Simulation summary

Calculations on the reaction C8H18O3P* + H2 → OctPO3H2 + H* at a full inhibitor layer of octylphosphonic acid (bound by OctPO3H2 + OH* → PC8H18O3* + H2O; 4.1 per nm²) on OH-terminated amorphous SiO₂ (4.1 OH nm⁻²) (A = 1.45 nm² per cell) with r²SCAN+rVV10 (remark: one patch of a glass that a learned potential made; the reference surface relaxed to a lower form; the slab has a lower form) yield a newly formed H-Si bond length in the product of 1.47 angstrom.